We ran ωB97M-V/SMD//B3LYP-D4 on the wet-chemical oxidation of silicon by an aqueous HCl/H2O2 mixture as modeled at the Si-Si bond of the Si(SiH3)2F-SiH3 cluster (3 additional explicit water molecules, 1 M preassociated etchant, single-step oxidation) (remark: this method missed its lab check) and found that its E_el(reactant complex) − E_el(separated reactants) is -47.7 kJ mol⁻¹, its electronic energy of the transition state relative to the separated reactants (2 Si-O bonds form, Si-Si breaks, O-O breaks and 2 H transfers) is 46.9 kJ/mol and its electronic energy of the exit-channel complex relative to the separated-reactant asymptote is -570.1 kJ mol⁻¹.

When the aqueous cleavage of the Zr-O bond of Zr(OH)3-OZr(OH)3 (a cluster model of ZrO2) by H3PO4 (2 further explicit waters, etchant at 1 mol/L, a path on which the metal first binds the new group) is calculated with ωB97M-V/SMD//B3LYP-D4 (remark: this method missed its lab check; includes the metal's uptake of water; the metal may hold too few waters; forms with a further bridge, which can be much lower, were left out), the E_el(reactant complex) − E_el(separated reactants) is -149.9 kJ mol⁻¹, the electronic energy of the first saddle point (Zr–O bond formation) measured from the separated reactants is -134.0 kJ mol⁻¹, the E_el(INT1, bond intact, new non-water group on the metal) − E_el(separated reactants) is -185.3 kJ mol⁻¹, the ΔE(TS2, H transfer) relative to separated reactants is -160.0 kJ mol⁻¹, the electronic energy of the second reaction intermediate referenced to the free reactants (before bond cleavage, metal bearing a new non-water ligand) is -190.3 kJ mol⁻¹ and the relative electronic energy of TS3 (Zr–O bond forming, separated reactants = 0) is -188.1 kJ mol⁻¹.

We ran ωB97M-V/SMD//B3LYP-D4 on neutral hydrolysis of the Si–O bond in the Ga silicate model cluster SiF3-OGa(OH)2(H2O) in water (associative route in pure H₂O, 3 explicit waters in addition to the reactants) (remark: this method missed its lab check; includes the metal's uptake of water; the metal may hold too few waters; forms with a further bridge, which can be much lower, were left out) and found that its E_el(reactant complex) − E_el(separated reactants) is -71.0 kJ mol⁻¹, its ΔE_elec of TS1 (Si–O formation, H transfer) vs. separated reactants is -48.1 kJ mol⁻¹, its relative electronic energy of the first intermediate (adduct, separated reactants = 0) is -86.4 kJ mol⁻¹, its ΔE(TS2, H transfer) relative to separated reactants is -46.6 kJ mol⁻¹, its INT2 (adduct) electronic energy relative to infinitely separated reactants is -70.0 kJ mol⁻¹ and its ΔE(TS3, Si–O cleavage) relative to isolated reactants is -33.0 kJ mol⁻¹.